Calculated properties

Formula, Symmetry, Case, Theory, Remark, Result
"HCl adsorbed on Si(111), with one Cl on each top Si atom", -, "coverage 0.87 per nm², intact", r2SCAN+rVV10, -, minimum nonbonded H(ads)···Cl(surf) distance 2.80 Å; largest adsorption-induced change in Cl-H bond length 0.004 Å
reaction Si3H8* → SiH3SiH2* + SiH3* on Si-terminated C54-TiSi2(111) precovered with 10.3 Cl per nm², -, 1.36 nm² cell, harmonic transition-state theory on r2SCAN+rVV10//rev-vdW-DF2, "the same calculation in rev-vdW-DF2 missed its lab check on clean surfaces' barriers; the surface itself rearranges; the layer rearranges into a higher form than its reference, and a lower one may exist; the layer rearranges into a lower form than its reference; the layer has a lower arrangement that the search missed; the saddle has no imaginary mode on a rigid slab; counts from the reactant's rearranged layer; the top may be too high, as its layer is in a higher form than the reactant's; may include a further rebuilding of the surface", "log10 of the reverse rate constant in s⁻¹ at 300 °C, per site at unit coverages -9.2"
Ru(0001) (clean surface), -, "inhibitor layer of 1,3-diisopropylimidazol-2-ylidene (bound by IiPr → C9H15N2* + ½ H2), 1.57 nm² cell", optB88-vdW//r2SCAN+rVV10, r2SCAN+rVV10 missed its lab check on layers' densities and losses, "differential adsorption reaction energy per molecule, 0 → 0.6 molecules/nm² (negative = exothermic) -2.32 eV; differential adsorption reaction energy per molecule, 0.6 → 1.3 molecules/nm² (negative = exothermic) -1.94 eV; differential adsorption reaction energy per molecule, 1.3 → 1.9 molecules/nm² (negative = exothermic) -1.10 eV"
the gas-phase dissociative ionization e⁻ + Sn(O)Me2 → Sn(O)Me + CH3⁺ + 2 e⁻, -, -, B2GP-PLYP-D3(BJ)//ωB97X-D3(BJ), not checked against measurements, reaction threshold energy from thermochemistry at 0 K 12.27 eV
CH3C(O)CHCCH2* → CH3CCHCCH2* + O* on Al/Sc-terminated Al3Sc(111), -, -, r2SCAN+rVV10//rev-vdW-DF2, not checked against measurements, reaction energy with each species adsorbed separately -1.53 eV
hydrogenated amorphous silicon carbonitride (SiCN:H) with 39% H (modelled as Si36N22C28H54), -, "reaction Si-H + NH3 → Si-NH2 + H2 of one molecule with one Si-H bond, at one 1.5 Å bond picked for a low transition state, with the attacked Si bonded to 2 H, 1 N and 1 C, and the leaving H to 1 Si, in the product", r2SCAN+rVV10, the glass is a bond-switching model, Si–N_mol distance at the attacked Si 1.74 Å
reaction FeBr(CO)2(g) → FeBr(CO)(g) + CO(g), -, -, r2SCAN-D4//ωB97X-D3(BJ), not checked against measurements; a ground state's spin is unsure, "bond strength (BDE, 0 K) 1.07 eV"
vacant O site in amorphous In–Zn oxide (In:Zn = 2:1), -, "mean over sites, Fermi level at the conduction band minimum, against ½O2", HSE06, "a learned potential made the glass; not checked against measurements; some of its traps are shallow in r2SCAN, and may ionise in a larger cell", "defect formation energy, q = 0 3.09 eV"
the aqueous cleavage of the Ga-O bond of [Ga(OH)3-OSi(OH)3]⁻ (a cluster model of a silicate of Ga) by HF, -, "3 further explicit waters, etchant at 1 mol/L, a path on which the metal first binds the new group", ωB97M-V/C-PCM//B3LYP-D4, "this method missed its lab check; the change with temperature is unreliable; the metal has fewer neighbors than in many solids, so may react far more easily than its film; the metal may hold too few waters; ωB97M-V's barriers on metals are below measured ones; forms with a further bridge, which can be much lower, were left out", common logarithm of the transition-state theory (TST) rate per bond per second in 1 molar etchant at 80 °C 4.4
Ir, Fm-3m, "free-standing 3.11 nm thick (111) film, 14 atomic layers, with 7.8 O atoms/nm² adsorbed in an ordered layer on the top face, 300 K, current along [10-1]", PBEsol + non-self-consistent spin-orbit coupling on rescaled r2SCAN geometries, not checked against measurements, "width-normalised Sharvin conductance GSh/W 53.5 G₀/nm; ballistic conductance per unit cross-sectional area 1.34 ×10¹⁵ S/m²; ballistic G/A as a fraction of the bulk value 0.689; conductivity ratio σ/σ_bulk assuming equal, constant relaxation times 0.499; ballistic conductance normalized to the clean-film value in the same crystallographic direction 0.790"
O vacancy near the amorphous HfO2/amorphous InGa3Zn2O8 interface, -, "0.1 Å into the amorphous HfO2 from interface 2, at a site bonded to 2 Hf + 1 In + 1 Zn", HISS, one site in one model; shallow levels aren't counted; the defect moves or rebonds away from this site; a lower structure may be missing, charge state stable throughout the band gap of amorphous InGa3Zn2O8 2 e
the gas-phase ligand exchange RhCl3 + BH3 → RhHCl2 + BH2Cl, -, -, PBE0-D3(BJ)//ωB97X-D3(BJ), "not checked against measurements; a ground state's spin is unsure; part of the path wasn't followed, so the barrier may be higher", singlet TS enthalpy at 298 K with respect to the isolated reactants (step 2 of 2) -148.5 kJ/mol
Ag1 Mg1 Y1, #189, r2SCAN structure, HSE06 + Boltzmann transport with a constant mean free path, the same calculation in r2SCAN missed its lab check; so anisotropic that a polycrystal's value can lie far from the mean, "ordinary RH (B ∥ a, B → 0, 295 K) 1.46 ×10⁻¹⁰ m³/C; weak-field ordinary Hall constant at 295 K for a c-axis field (positive if hole-like) 4.04 ×10⁻¹⁰ m³/C; orientationally averaged weak-field ordinary Hall coefficient at 295 K 2.32 ×10⁻¹⁰ m³/C"
F-terminated m-HfO2(-111) (18.3 F nm⁻²), -, "ligand transfer F* + AlCl(CH3)2 → CH3* + AlFCl(CH3), which hands CH3 to a top Hf atom (originally bonded to 5 F and 3 O; already with 1 CH3 in place of as many F), 1.31 nm² cell", transition-state theory on r2SCAN+rVV10, "this method missed its lab check on barriers; a higher saddle may lie on the way; a lower path may exist; a surface atom is also pulled from its site; the barrier may be largely the molecule's release from another site; the products lie above the transition state; the starting surface has a lower form; the surface is metastable, as it has a lower form", "common logarithm of the reaction frequency per free site in s⁻¹ at 350 °C, gas supplied at 1 Torr -1.0; log10 of the unimolecular rate constant in s⁻¹ at 150 °C, adsorbed state to transition state -4.8; log10 of the unimolecular rate constant in s⁻¹ at 250 °C, adsorbed state to transition state -1.5; log10 of the unimolecular rate constant in s⁻¹ at 350 °C, adsorbed state to transition state 0.8"
butanal adsorbed on bare β-Mo2N(001), -, "coverage 0.69 per nm², intact", vdW-DF2, "the surface is metastable, as it has a lower form", shortest bond length between an C atom of the adsorbate and an Mo atom of the surface 2.29 Å
"layered hexagonal AlN, held flat", -, stress-free, LDA, not checked against measurements, energy above the wurtzite phase 181.2 meV per formula unit
dissociative ionization of gaseous ZnF(NH2) into Zn(NH2) + F⁺ + 2 e⁻ by electron impact, -, -, CCSD(T)//ωB97X-D3(BJ), not checked against measurements, reaction threshold energy from thermochemistry at 0 K 22.84 eV
amorphous In-Ga-Zn oxide (In:Ga:Zn = 5:1:3), -, "O atom (bonded to 2 In and 2 Zn; 2.62 Å from the defect) at interstitial H (charge -1; as H on metal; nearest metals In at 1.8 Å, Zn at 1.9 Å, In at 2.3 Å, Ga at 2.5 Å and Zn at 3.4 Å)", r2SCAN, "not checked against measurements; a learned potential made the glass; usually not the lowest form at this charge; without the cell's charged background, about 0.2 eV higher per unit of positive charge; with the core hole its sign may differ", initial-state ΔBE(O 1s) vs. the O mean in the defect-free film -0.17 eV; initial-state chemical shift of the O 1s XPS binding energy from the same atom's defect-free value -0.20 eV
"interstitial H near the interface of SiO2 with the polar 4H-SiC faces, (0001) and (000-1)", -, "1.6 Å into the amorphous SiO2 from interface 1, the Si face, (0001), of 4H-SiC against SiO2, bonded to 1 O at charge +1, bonded to 1 Si at charge -1, Fermi level at the VBM of 4H-SiC, against H2 molecules", HISS, "one site in one model; the H stays a proton, with its electrons on the stack's own atoms; not checked against measurements", formation energy (q = 0) 2.40 eV
B2 C1 I5 La4, #12, "r2SCAN structure, axes b < c < a", PBEsol, "without dispersion, so weakly bound layers or chains may lie too far apart", "resistivity × mean free path (constant MFP, based on direction-averaged conductivity) 117 ×10⁻¹⁶ Ω m²"
"Ru adatom on porous free-standing graphene lacking one six-atom ring, the 6 dangling-bond edge atoms each capped by one F", -, -, rev-vdW-DF2 on r2SCAN+rVV10 geometries, the same calculation in r2SCAN+rVV10 missed its lab check; a lower state that displaces an atom of the sheet isn't counted; a site away from the opening is lower, E_sheet + E_free atom − E_sheet+atom at the most stable site 1.85 eV; energy of the lowest-energy site referenced to the adatom on the pristine sheet -0.02 eV
α-cristobalite-type SiO2(101) with a surface fluorine concentration of 4.9 × 10¹⁸ atoms m⁻², -, "surface F atom (bonded to Si, and to Al of the adsorbate; 0.5 Å below the adsorbate-free surface's top heavy atom) beside intact adsorbed AlMe2Cl, coverage 0.61 per nm²", r2SCAN ΔSCF on r2SCAN+rVV10 geometries, "its lab check passed, but had no case like this", binding energy Eb of the fluorine 1s level with respect to the vacuum level of the surface without adsorbates (calibrated to one measured line) 694.20 eV
clean Si0.75Ge0.25(001)-2×1, -, "band of the antisymmetric Ge-H stretch of GeH3 bonded to Si (one mode per cell) at the reacting site after the step GeH4(g) → GeH3* + H* (at the two atoms of one dimer (bare Si and bare Si)), 2.4 nm² cell", rev-vdW-DF2, the product may have lower forms, average bond length for the stretching mode 1.541 Å
the aqueous equilibrium [Mn(H2O)6]²⁺ + C2O4²⁻ ⇌ [Mn(C2O4)(H2O)4] + 2 H2O, -, "ligand, in any protonation state: oxalate", LC-ωPBE-D3(BJ)/SMD//B3LYP-D4 with no outer waters, the same calculation in ωB97M-V/SMD missed its lab check; the method's mean absolute error on like measurements is 8.8 log units, log K for binding at 25 °C 13.4